Computed values

binary-encounter-Bethe (BEB) theory on Hartree-Fock orbitals with an ωB97M-V threshold gives gaseous Sn(acac) (name: (acetylacetonato)tin) (remark: not checked against measurements) a maximum total electron ionization cross section σ_max of 17.8 Å² and an electron energy at the ionization cross section maximum of 72 eV.
r2SCAN on HSE06 geometries gives the Si-N pair (Si_Hf–N_i) in monoclinic hafnium(IV) oxide (space group P21/c, #14) (charge 0, spin 1/2, about C1 symmetry, nucleus: Hf with 7 O at 2.03 to 2.36 Å and 1 N at 2.77 Å, 2.77 Å from the atom with the most spin) (remark: this charge is never the stable one) a Voronoi spin population of the atom of 0.014 electrons.
PBEsol on HSE06 geometries gives the C-P pair (C_N–P_Si) in beta-trisilicon tetranitride (charge -1, spin 1/2, on the N site with 3 Si at a mean 1.74 Å, about Cs symmetry, nucleus: P with 1 C at 1.71 Å and 3 N at 1.73 to 1.82 Å, part of the defect and with the most spin) (remark: this charge is never the stable one) a Voronoi spin population of the atom of 0.357 electrons.
r2SCAN+rVV10 + harmonic transition-state theory on rescaled r2SCAN geometries and vibrations predicts that S hopping between interstitial positions in molybdenum (space group Im-3m, #229) (H2S/H2 atmosphere at 1 bar per gas, treated as a dilute solid solution with no compound precipitation) (remark: not checked against measurements; the barrier differs much at the rougher settings that chose the path) has a base-10 logarithm of the permeability in atoms per meter per second at 100 °C of -39.3, a base-10 logarithm of the permeability in atoms per meter per second at 400 °C of -13.3 and a base-10 logarithm of the permeability in atoms per meter per second at 800 °C of -1.2.
HSE06 (partly with r2SCAN force constants) + T-matrix and Boltzmann transport gives O on C's site in C (space group Fd-3m) (charge +2, no free-carrier scattering, 1e20 defects/cm³) (remark: the same calculation in r2SCAN missed its lab check on dopants that give free carriers; from a small supercell, whose images affect the defect strongly) a lattice thermal conductivity κL at 200 K of 1690 W/(m K), a lattice thermal conductivity κL at 400 K of 731 W/(m K) and a lattice thermal conductivity κL at 600 K of 593 W/(m K).
PBEsol ΔSCF on r2SCAN+rVV10 geometries predicts that a surface Zn atom (bonded to 4 O; 1.0 Å below the adsorbate-free surface's top heavy atom; one of 2 alike) beside intact adsorbed SiF4 on amorphous InGaZnO4 surface at a coverage of 6.9 OH per nm² (surface coverage 0.86 nm⁻²) (remark: its lab check passed, but had no case like this; one small patch, and a learned potential made the glass; the surface is metastable, as it has a lower form; a bond of the surface opens) has a Zn 2p3/2 relative binding energy (substrate line set to zero) of 0.49 eV.
r2SCAN+rVV10 gives Ge-doped polar orthorhombic ZrO2 (Pca2₁) with Ge on 6.25% of cation sites (epitaxially strained to the (111) plane of the polar phase at -2% biaxial strain, in its own lowest-energy orientation, single Zr30Ge2O64 SQS) (remark: not checked against measurements) a pseudocubic short-axis length of 5.010 Å, an intermediate pseudocubic lattice constant of 5.032 Å and a longest pseudocubic axis of 5.265 Å.
optB88-vdW//rev-vdW-DF2 predicts that the decomposition of *CHC to *CH and *C on N-modified Ru(0001) (N adatom coverage 3.9 nm⁻²) (periodic surface cell of 1.02 square nanometres) (remark: the same calculation in rev-vdW-DF2 missed its lab check on clean surfaces' barriers; the layer rearranges into a higher form than its reference, and a lower one may exist; the search may have missed a lower arrangement of the layer) has a barrier height from the adsorbed reactant to the transition state of 1.21 eV, an Ea,rev (from separately adsorbed products) of 0.88 eV and a transition-state energy relative to that on the clean surface, both referenced to the gas phase of 0.96 eV.
rev-vdW-DF2//r2SCAN+rVV10 gives RuO4 on non-crystalline SiO2 with 4.1 F per nm² (molecularly adsorbed at 0.69 per nm²) (remark: not checked against measurements; one small patch, and a learned potential made the glass; the surface is metastable, as it has a lower form) an adsorption energy E_ads (negative = exothermic) of -0.40 eV.
hybrid DFT (HSE06) predicts that wurtzite-type Zn0.67Mg0.33O containing Sn at 2.08% of cation sites and charge-balancing cation vacancies at 2.08% of cation sites (zero external stress, random alloy modelled by one Zn30Mg16SnO48 SQS, no domain walls) (remark: the same calculation in r2SCAN+rVV10 missed its lab check; linear only in small strains; functionals disagree widely) has a substrate-clamped piezoelectric response d33,f along c of 11.20 pm/V.
PBEsol on HSE06 geometries predicts that N substituting for Si (N_Si) in zinc-blende SiGe (an ordered alloy, charge 0, spin 1/2, about Td symmetry, nucleus: Ge with 4 Si at 2.40 Å, 5.71 Å from the atom with the most spin, mean of 12 alike) (remark: the isotropic part lacks core polarization) has an isotropic hyperfine coupling A_iso of the ⁷³Ge nucleus of -1.62 MHz and an anisotropic ⁷³Ge hyperfine coupling constant b (A∥ = a + 2b) of -0.01 MHz.
r2SCAN-D4/SMD//B3LYP-D4 with no outer waters and a literature proton hydration energy gives the aqueous equilibrium [AsO(OH)3] ⇌ [AsO2(OH)2]⁻ + H⁺ (remark: the same calculation in ωB97M-V/SMD missed its lab check; the method's mean absolute error on like measurements is 4.0 log units) a pKa (25 °C) of 4.3.